Calculated properties

Calculations on In on the P site near the interface of Al2O3 on In-terminated InP(001) (1.1 Å into the InP from interface 2, the lower cation-terminated (001) face of InP against Al2O3, at a site bonded to 4 In) with r2SCAN meta-GGA (remark: one site in one model; includes a wider rearrangement of the stack; the same calculation in HSE06 missed its lab check) yield an effective correlation energy U (charge +3) of -0.31 eV, an effective correlation energy U (charge +2) of 0.80 eV, an effective correlation energy U (charge +1) of -0.15 eV, an effective correlation energy U (charge 0) of 0.49 eV and an effective correlation energy U (charge -1) of 0.25 eV.
Calculations on the recoil ejection of N from the surface of single free-standing layer of hexagonal BN (single trajectory, 20.71 eV given to the N on top of the slab (3 N-B bonds to the surface), directed 25° off the outward normal along a random unobstructed azimuth, 4.06 nm² lateral cell, 0 K) with r2SCAN molecular dynamics yield a gain in potential energy (at 39.62 fs) of 14.61 eV and a gain in potential energy (at 49.08 fs) of 14.38 eV.
Calculations on an ordered monolayer of the carboxylic acid C5H10O2 (R-COOH → RCOO* + H*, R = butyl, H* on a surface anion) on bare (10-10) surface of AlN (Γ = 4.32 molecules nm⁻², 2/cell) with BEEF-vdW on rev-vdW-DF2 geometries (remark: not checked against measurements) yield a reaction energy per molecule (from the uncoated surface and the gas, negative if favourable) of -4.07 eV.
Calculations on BaTiO3 (barium titanate) (P4mm, No. 99) (tetragonal perovskite phase, [101] shear on (010), remaining stresses relaxed to zero) with r2SCAN meta-GGA (remark: in r2SCAN the structure is unstable, or nearly so, even before it's strained; the structure may change to another form before the highest stress) yield a strain normal to the plane (at 31.5% shear strain) of 33.2 %, a strain normal to the plane (at 35% shear strain) of 35.7 % and a strain normal to the plane (at 35.9% shear strain) of 36.4 %.
Calculations on the Mg–P complex (Mg_In–P_In) in InP (indium phosphide) (charge -1, C1 symmetry, local vibrational mode: the 2nd highest of 14 found about its light atoms) with PBEsol at r2SCAN's lattice (remark: further local modes may be missing) yield a harmonic wavenumber (64-site cell, one k-point) of 384 cm-1.
Calculations on reacted Zr(OiPr)4 (turned into C12H29O4Zr (with H from the slab, on O)) on silanol-terminated SiO2 (α-cristobalite, (101) face) with 4.9 single ≡Si–OH sites per nm² (at a coverage of 0.61/nm²) with r2SCAN on r2SCAN+rVV10 geometries (remark: other products may be lower) yield a shift of the vacuum level by the adsorbate (relative to the adsorbate-free surface) of -0.21 eV.
With r2SCAN meta-GGA, we obtain for MgZnO2 (Pmc21) with Mo on 12.5% of the Mg sites (2.6×10²¹ cm⁻³) (ordered alloy, periodic array of neutral dopants, at the undoped r2SCAN lattice, site symmetry 1, no spin-orbit coupling) (remark: not checked against measurements; the host is distorted throughout the cell; another form is close in energy, and other methods may prefer it) a magnetic moment per dopant of 2 μB, a magnetic moment on Mo of 1.61 μB and a magnetic moment on Mo's neighbors of 0.16 μB.
With HSE06-D3(BJ) on r2SCAN+rVV10 geometries, we obtain for bilayer ZnBr2 on PtSe2 (CdI2-type, parallel, AbC BcA) (stacking listed bottom to top, anions in uppercase, layers strained to a common in-plane lattice constant) (remark: not checked against measurements) an electrostatic potential step (vacuum above minus below) of 128.1 mV.
Calculations on a C atom (bonded to O and Co, and to O of the surface; one of 2 alike) of intact adsorbed CoCp(CO)2 on bare monoclinic HfO2(001) (coverage 0.95 per nm²) with PBEsol ΔSCF on r2SCAN+rVV10 geometries (remark: not checked against measurements; the surface is metastable, as it has a lower form; a bond of the surface opens; less sure, as electrons probably drifted into a level that the hole pulls down) yield a core-level C 1s binding-energy shift (relative to C bonded to O and Co in gaseous CoCp(CO)2) of -0.11 eV.
Calculations on acid hydrolysis of the Ge–O bond in Ge(OH)3-OSiH3 (a cluster model of SiGe oxide) with aqueous H3O⁺ (2 extra explicit H2O, [etchant] = 1 M, associative pathway) with ωB97M-V/SMD//B3LYP-D4 (remark: this method missed its lab check; in ωB97M-V/SMD it lies below a neighboring minimum, so is no barrier from that side; probably too high, as the hydronium must stay beside the bond) yield a Gibbs energy of the first transition state relative to the separated reactants (Ge-O forms and H transfer, 25 °C) of 35.0 kJ/mol.
Calculations on a C atom (in C12H10Co2O6; bonded to O and Co; one of 4 alike) of reacted dicobalt hexacarbonyl tert-butylacetylene (rearranged) on bare Al(111) surface (at a coverage of 0.91/nm²) with r2SCAN on r2SCAN+rVV10 geometries (remark: other products may be lower) yield a Bader charge of C (ground state) of 0.87 e, a Bader charge of C (with the core hole, counting its charge) of 0.22 e, an adsorbate's gain of Bader electrons with the core hole (which overstates the charge transfer) of 0.85 and a range of the initial-state C 1s shifts over the like atoms (highest less lowest) of 0.05 eV.
Calculations on a-InGaZnO (In:Ga:Zn = 3:2:1) with one O atom replaced by F (O site originally coordinated by two Ga at 1.85 and 1.88 Å and one In at 2.20 Å) with HSE06 (relaxed in HSE06) (remark: a learned potential made the glass; not checked against measurements; one site in one model) yield a Fermi level, counted upwards from the conduction band minimum, at which the ion takes two electrons and parts into a neutral O vacancy and a distant ion (charge +1) of 0.60 eV.
With harmonic transition-state theory on optB88-vdW//rev-vdW-DF2, we obtain for the reaction Rh(acac)(cod)* + O* → Rh(acac)* + cyclo[CH(O)CH2CH2CHCHCH2CH2CH]* on Rh(211) precovered with 7.9 O per nm² (1.78 nm² cell, acac: acetylacetonate, cod: 1,5-cyclooctadiene) (remark: the same calculation in rev-vdW-DF2 missed its lab check on clean surfaces' barriers; the surface itself rearranges; the layer rearranges into a higher form than its reference, and a lower one may exist; the barrier may be too high, as the path starts above the reactants' lowest state; the barrier may be too low, as DFT didn't follow the whole path; a lower path may have been missed; DFT didn't follow the whole path; may be too fast, as any rise to the separated fragments isn't counted) a log10 of the forward rate constant in s⁻¹ (200 °C, per site at unit coverages) of -20.7, a log10 of the forward rate constant in s⁻¹ (300 °C, per site at unit coverages) of -14.7 and a log10 of the forward rate constant in s⁻¹ (400 °C, per site at unit coverages) of -10.5.
Calculations on a bilayer of GaSe-type GaInSe2 (Se-Ga-In-Se from the bottom) in AbbA CaaC stacking (sites lettered from the bottom, anions in capitals) with optB86b-vdW (remark: not checked against measurements; sensitive to the choice of valence shells) yield an energy relative to AbbA BccB stacking of 4.33 meV per unit cell and an interlayer spacing between the facing atomic planes of 3.122 Å.
With rev-vdW-DF2, we obtain for the reaction AlH(CH3)2* → Al(CH3)2* + H* on Al-terminated γ-TiAl(110) precovered with 17.5 Al per nm² (A = 1.37 nm²) a Al-H distance in the transition state (breaking bond) of 2.76 Å, a magnitude of the transition state's imaginary frequency (rigid slab) of 596 cm-1, a net Bader charge on the adsorbate in the transition state of -0.53 e and a zero-point correction to the forward barrier of -0.09 eV.
With r2SCAN+rVV10, we obtain for the etch step *Zn + *OH + HF(g) + NH3(g) → *Zn-F + H2O(g) + NH3(g) (HF turning OH into H2O, with NH3 as the proton's relay, with its F going to Zn) on a-InGaZnO4 with 6.9 OH/nm² (cell area 1.16 nm²) (remark: not checked against measurements; one patch of a glass that a learned potential made; the surface is metastable, as it has a lower form) a co-adsorption energy of both molecules before reaction (negative if bound) of -1.61 eV, a reaction energy (from the separated reactants to the separated products) of 0.23 eV and a reaction energy (from the separated reactants to the separated products, at the best site found) of -0.33 eV.
Calculations on the Mg–Si complex (Mg_Zr–Si_Zr) in monoclinic zirconia (P21/c, No. 14) (charge -2, C1 symmetry, local vibrational mode: the 3rd highest of 3, mainly a stretch of O-Si) with r2SCAN meta-GGA (remark: its lab check passed, but had no case like this; the structure may be metastable in r2SCAN) yield an isotope shift of the harmonic wavenumber (³⁰Si in place of ²⁸Si at the defect's Si) of -6.0 cm-1 and an isotope shift of the harmonic wavenumber (¹⁸O in place of ¹⁶O at an O 1.65 Å from the defect's Si) of -28.1 cm-1.
With r2SCAN meta-GGA, we obtain for a Zn atom (bonded to 5 O; to 4 O without the defect; 3.82 Å from the defect) at interstitial H (charge +1; as a hydroxyl; nearest metals In at 2.6 Å, In at 2.6 Å, In at 2.7 Å, Zn at 2.8 Å and Zn at 2.9 Å) in amorphous indium-zinc oxide (2:1 In:Zn) (remark: such values missed their lab check; a learned potential made the glass) a quadrupole coupling C_Q of ⁶⁷Zn of -19.5 MHz and a field-gradient asymmetry η of 0.34.
Calculations on a free-standing (001) film of 6 cation layers cut from polar orthorhombic (Pca21) Hf0.5Zr0.5O2 (polar axis c, Hf and Zr in alternate planes, with 1 × (OH⁻ added on the positive face and H⁺ added on the negative face) per 26 Å² cell) with PBEsol on r2SCAN+rVV10 geometries (remark: not checked against measurements; rough, as the bare film leaves this phase) yield an energy change from the bare film (per pair of charges put on the faces, taking up H2O, negative if favorable) of -0.729 eV.
Calculations on Ni at an interstitial site (Ni_i) in zinc-blende cadmium sulfide with G0W0@r2SCAN + r2SCAN relaxation energies (remark: a lower state may be missing; less sure for a partly filled d or f shell; not converged with the cell's size; not checked against measurements) yield a transition level above valence band (+1/0) of 2.40 eV.
Calculations on an O atom (in C5H7O2; bonded to C, and to Zn of the surface; one of 2 alike) of reacted acetylacetone (enol) (split into C5H7O2 (on Zn) and H (on O)) on hydroxylated wurtzite ZnO(10-10) bearing terminal OH, bridging OH and H2O at 3.0, 3.0 and 3.0 per nm² respectively (at a coverage of 0.75/nm²) with r2SCAN ΔSCF on r2SCAN+rVV10 geometries (remark: not checked against measurements; other products may be lower) yield a core-level O 1s binding-energy shift (relative to O bonded to C in gaseous Hacac) of -1.23 eV, an initial-state part of the O 1s shift (relative to O bonded to C in gaseous Hacac) of 0.19 eV and a final-state (screening) part of the O 1s shift (relative to O bonded to C in gaseous Hacac) of -1.42 eV.
With LC-ωPBE-D3(BJ)/SMD//B3LYP-D4, we obtain for the breaking by OH⁻ in the presence of N(CH3)4⁺, in water, of the Si-Si bond of a corner SiF-Si on a ten-atom silicon cage capped with H (a (111)-face cluster model of silicon) (3 additional explicit water molecules, 1 M preassociated etchant, associative pathway) (remark: this method missed its lab check) a Gibbs energy barrier at 25 °C (largest rise from the reactants or any minimum reached first) of 45.8 kJ/mol and a log10 of the Eyring rate per bond in s⁻¹ (25 °C, 1 mol/L of preassociated etchant) of 4.8.
Calculations on NO on Ru(0001) with 5.9 preadsorbed Cl atoms per nm² (A = 1.02 nm²) with rev-vdW-DF2 yield a net Bader charge on the adsorbate of -0.29 e, a work function change on adsorption of 0.14 eV and a highest harmonic wavenumber of the adsorbate of 1778 cm-1.
Calculations on the gas-phase formation of TiF2I2 and HI from TiFI3 and HF by protonolysis with transition-state theory with Eckart tunneling on r2SCAN-D4//ωB97X-D3(BJ) (remark: the same calculation in ωB97M-V missed its lab check on rates) yield a log10 of the rate constant in cm³ molecule⁻¹ s⁻¹ (100 °C, high-pressure limit) of -15.0, a log10 of the rate constant in cm³ molecule⁻¹ s⁻¹ (200 °C, high-pressure limit) of -14.5, a log10 of the rate constant in cm³ molecule⁻¹ s⁻¹ (300 °C, high-pressure limit) of -14.1 and a log10 of the rate constant in cm³ molecule⁻¹ s⁻¹ (400 °C, high-pressure limit) of -13.8.
With r2SCAN ΔSCF on r2SCAN+rVV10 geometries, we obtain for a C atom (bonded to 3 H and N; one of 2 alike) of intact adsorbed HNMe2 on hydroxylated anatase TiO2(001) at a terminal OH coverage of 4.7 nm⁻² (at a coverage of 0.78/nm²) (remark: the real surface's full reconstruction is left out; at best metastable, as a reacted form is lower) a core-level C 1s binding energy (from the vacuum level of the adsorbate-free surface, calibrated to one measured line) of 291.22 eV.
With r2SCAN+rVV10, we obtain for an adatom of F on free-standing monolayer WSe2 (2H) under 2% biaxial compression (remark: such values missed their lab check) a transition level above valence band (+1/0) of -0.18 eV, a transition level below conduction band (+1/0) of 1.95 eV, a transition level relative to the vacuum level (+1/0) of -5.45 eV, a transition level above valence band (0/-1) of 0.50 eV, a transition level below conduction band (0/-1) of 1.27 eV and a transition level relative to the vacuum level (0/-1) of -4.77 eV.
With r2SCAN meta-GGA, we obtain for an excess Ru atom in non-crystalline WO3 (q = +3, cell-to-cell mean) (remark: a learned potential made the glass) a Bader charge of Ru (at the start of migration) of 1.75 e, a net spin moment (at the start of migration) of 3 μB, a distance from Ru to its nearest atom (at the start of migration) of 1.85 Å and a strain energy of the glass (at the start of migration) of 3.45 eV.
Calculations on interstitial H near the interface of amorphous La2O3 on amorphous SiO2 (4.0 Å into the amorphous La2O3 from interface 1, bonded to 1 La + 1 O at charge +1, bonded to 3 La at charge -1) with TASK (remark: one site in one model; shallow levels aren't counted; includes a wider rearrangement of the stack) yield a stable charge with the Fermi level at the VBM of amorphous La2O3 of 1 e and a stable charge with the Fermi level at the CBM of amorphous La2O3 of -1 e.
Calculations on Zn on Ga's site next to a vacancy of N in wurtzite GaN (P63mc) (charge +1, spin 1/2, about Cs symmetry, nucleus: Zn with 3 N at 1.95 to 1.96 Å, part of the defect, 3.5 Å from the atom with the most spin) with PBEsol on HSE06 geometries (remark: this charge is never the stable one) yield a quadrupole coupling eQVzz/h of ⁶⁷Zn of 65.4 MHz and a net spin on the atom (in its Voronoi cell) of 0.084 electrons.
Calculations on the reaction TiCp2* + H* → Ti(Cp)* + CpH* on Si/Ti-terminated C54-TiSi2(131) (axes a < b < c) with harmonic transition-state theory on rev-vdW-DF2 (remark: this method missed its lab check on barriers; an adsorbate's ring lies on the surface, and has nearly left its metal; only an estimate, as no saddle converged) yield a log10 of the forward rate constant in s⁻¹ (200 °C, per site at unit coverages) of -8.0, a log10 of the forward rate constant in s⁻¹ (300 °C, per site at unit coverages) of -4.2 and a log10 of the forward rate constant in s⁻¹ (400 °C, per site at unit coverages) of -1.5.
With LAK ΔSCF on r2SCAN geometries, we obtain for an O atom (bonded to 3 Zr at 2.15 to 2.46 Å and 1 Pt at 2.16 Å; 2.2 Å into the amorphous ZrO2 from the electrode's outer plane) in a stack of amorphous ZrO2 sandwiched between two Pt(111) electrodes (remark: atoms' shifts narrowly missed their lab check; one small model of the interface; the oxide's binding energies are probably too high) a core-level O 1s binding energy (from the Fermi level, calibrated to one measured line) of 529.44 eV.
With r2SCAN+rVV10//rev-vdW-DF2, we obtain for the conversion of surface-bound H2O2 to surface-bound OOH and one H adatom on Mo(110) with acac preadsorbed at an areal density of 2.3 nm⁻² (1.75 nm² cell, acac: acetylacetonate) (remark: the same calculation in rev-vdW-DF2 missed its lab check on clean surfaces' barriers; the layer has a lower arrangement that the search missed; only an estimate, as no saddle converged; a reactant or product has no intact minimum) an energy of the transition state relative to the gas-phase reactant of -0.42 eV.